DFT results

formula & space group & theory & N(E) within ~0.4 eV of E$_{F}$ [states/eV per atom] \\
\hline
orthorhombic CaRuGa$_{2}$ intermetallic & Pnma & r²SCAN+SOC & 0.472 \\